Computed values

Y3Mg3N in Fd-3m was studied in r2SCAN meta-GGA, where its unscreened intraband plasma energy equals 1.68 eV, its lowest bulk plasmon energy equals 11.63 eV, its plasmonic figure of merit −ε′/ε″ at 633 nm equals 0.44, its fraction of incident sunlight absorbed by an opaque specimen equals 44 %, its T_lum (film thickness 10 nm) equals 39 % and its mean imaginary dielectric constant ε₂ due to interband transitions at wavelengths of 800 to 2500 nm equals 39.